DFT results

With HSE06 hybrid DFT, we obtain for a (001)-oriented surface of Ti5NbAl6 (Immm) (5.9 Å film) a work function of 4.17 eV. With r2SCAN+D3(BJ)-ATM, we obtain for a neutral titanium monovacancy (17-fold site) in Ti5Si3N (P63/mcm) (36-atom cell) a density of states within about 0.4 eV of the Fermi level of 0.533 states/eV per atom. With HSE06 hybrid DFT, we obtain for the (11-20) surface of LiSrP (P63/mmc) (8.7 Å film) a surface energy of 0.90 J/m2. Calculations on Ti6C2N (P42/mnm) with MACE-MPA-0 (machine-learned potential) yield a bulk modulus of 193 GPa. With GAM, we obtain for sulfur at the boron position in hexagonal vanadium diboride (1 in 16) a substitution energy of 6.88 eV. With MACE-MPA-0 (machine-learned potential), we obtain for YScSb (P4/nmm) a lowest optical phonon at the zone centre (negative if imaginary) of 73.90 cm⁻¹. With r2SCAN meta-GGA, we obtain for magnesium at the silicon position in Ta2Si (ditantalum silicide) (I4/mcm) (1 in 8) a density of states within about 0.4 eV of the Fermi level of 0.565 states/eV per atom. Calculations on a (100)-oriented surface of TiSi2-type RuAl2 (5.9 Å film) with GGA-PBEsol yield a work function of 4.47 eV. Calculations on the (001) surface of Ti4NiAl7 (Immm) (12.0 Å film) with PBEsol+DMFT yield a largest lasting moment of a d shell in the paramagnet of 0.457 μB, a largest instantaneous moment of a d shell of 1.723 μB and a mass enhancement of the quasiparticles of 1.302. Calculations on PdSe6I2 (P-1) with rVV10 yield a formation energy of -0.18 eV/atom. Calculations on aluminum at the tin position in LiNbOsSn (F-43m) (12.5% Al) with HSE06 hybrid DFT yield a calculated widest gap near the Fermi level of 0.755 eV and a calculated gap between filled and empty levels of 0.000 eV. Calculations on gadolinium at the niobium position in Nb3S4 (P63/m) (1 in 12) with GGA-PBEsol yield a lattice constant a of 9.564 Å, a lattice constant c of 3.385 Å, a mean distance from the doped site to its 8 nearest neighbours of 2.811 Å and a change in volume per atom of 3.856 %.